{"formula": "amorphous GeS2", "case": "reaction S-S + H2O → S-OH + H-S of one molecule with one S-S bond, at one 2.02 Å bond picked as typical, with the attacked S bonded to 1 S and 1 Ge, and the leaving S to 1 S and 1 Ge at an angle of 105° to the bond, at the transition state", "xc": "r2SCAN+rVV10", "remark": "a learned potential made the glass; the highest of 2 saddles", "Bader charge of the attacked S [e]": 0.13, "Bader charge of the leaving S [e]": -0.10, "Bader charge of the molecule's O [e]": -1.08, "Bader charge of the transferred H [e]": 0.23}